First-principles data

When a Pt interstitial (Pt_i) in FeSi-type RuSi (chemical potentials referenced to the elemental phases) is calculated with r2SCAN with HSE06 band edges (remark: an unsure finite-size correction; a lower state may be missing; not checked against measurements), the formation energy with Fermi level in mid gap is 5.21 eV and the most stable charge with Fermi level in mid gap is 0.00 e.
When Mg/Al(111) (single adatom, B step, triangular microfacet) is calculated with transition-state theory on RPBE with r2SCAN+rVV10's prefactor (remark: the same calculation in r2SCAN+rVV10 missed its lab check on barriers), the rate per path of hopping along the step's foot (25 °C) is 1.9e+08 s⁻¹, the rate per path of hopping along the step's foot (100 °C) is 1.4e+09 s⁻¹, the rate per path of hopping along the step's foot (250 °C) is 1.3e+10 s⁻¹ and the rate per path of hopping along the step's foot (400 °C) is 4.4e+10 s⁻¹.
We ran ωB97X-D3(BJ) on gaseous AlMe2(hmds) (name: (bis(trimethylsilyl)amido)dimethylaluminium) and found that its zero-point energy is 8.210 eV.
When Cr replacing Ga (Cr_Ga) in β-Ga2O3 (space group C2/m) (octahedral Ga site, charge state +1, 2 unpaired electrons, no free-carrier scattering, 1×10²⁰ cm⁻³) is calculated with HSE06 (partly with r2SCAN force constants) + T-matrix and Boltzmann transport (remark: the same calculation in r2SCAN missed its lab check on dopants that give free carriers; leaves out scattering by the defect's spin or reorientation; the change in the bonds probably reaches beyond the atoms calculated), the mean phonon-defect scattering rate from the mass change alone (1.5 THz) is 0.027 ns⁻¹, the mean phonon-defect scattering rate from the mass change alone (2 THz) is 0.098 ns⁻¹, the mean phonon-defect scattering rate from the mass change alone (3 THz) is 0.50 ns⁻¹, the mean phonon-defect scattering rate from the mass change alone (4 THz) is 4.1 ns⁻¹ and the mean phonon-defect scattering rate from the mass change alone (6 THz) is 8.4 ns⁻¹.
We ran G0W0@ωB97X-D3(BJ)//ωB97X-D3(BJ) on gaseous ZnCl(NiPr2) (name: chloro(diisopropylamido)zinc) (remark: not checked against measurements) and found that its binding energy of occupied level 20 (counted from the highest, with levels of like energy grouped) is 22.5 eV, its binding energy of occupied level 21 (counted from the highest, with levels of like energy grouped) is 23.2 eV, its binding energy of occupied level 22 (counted from the highest, with levels of like energy grouped) is 24.1 eV, its binding energy of occupied level 23 (counted from the highest, with levels of like energy grouped) is 25.2 eV and its binding energy of occupied level 24 (counted from the highest, with levels of like energy grouped) is 27.5 eV.
We ran harmonic transition-state theory on r2SCAN+rVV10//rev-vdW-DF2 on the reaction Si2H6* → SiH3SiH2* + H* on Rh(111) precovered with 2.5 Me-amd per nm² (1.57 nm² cell, Me-amd: N,N'-dimethylacetamidinate) (remark: the same calculation in rev-vdW-DF2 missed its lab check on clean surfaces' barriers; it may split as it lands; the saddle has no imaginary mode on a rigid slab; the saddle is mainly another motion than the bond's breaking; the slab's lower magnetic state isn't used; further bonds break past the saddle) and found that its log10 of the forward rate constant in s⁻¹ (200 °C) is 10.0, its log10 of the forward rate constant in s⁻¹ (300 °C) is 10.3 and its log10 of the forward rate constant in s⁻¹ (400 °C) is 10.4.
When a regular Si-N bond near the interface of nitrided SiO2 on the polar faces of 4H-SiC (1.6 Å into the amorphous SiO2 from interface 1, the Si face, (0001), of 4H-SiC against nitrided SiO2, total charge 0, reaction: Si-N + H2O → Si-OH + H-N) is calculated with HISS (remark: one path at one site in one model; may include a change elsewhere in the stack; not checked against measurements), the energy of the initial state relative to the neutral site alone and H2O in the gas is -0.13 eV, the energy of the transition state relative to the neutral site alone and H2O in the gas is 1.25 eV and the energy of the final state relative to the neutral site alone and H2O in the gas is 0.15 eV.
We ran r2SCAN on HSE06 geometries on Co replacing Hf (Co_Hf) in HfSiO4 (space group I41/amd) (charge -3, spin 1, about C2v symmetry, nucleus: O with 1 Si at 1.60 Å, 1 Hf at 2.00 Å and 1 Co at 2.25 Å, 2.25 Å from the atom with the most spin, mean of 2 alike) and found that its quadrupole coupling eQVzz/h of ¹⁷O is -3.31 MHz and its net spin on the atom (in its Voronoi cell) is 0.014 electrons.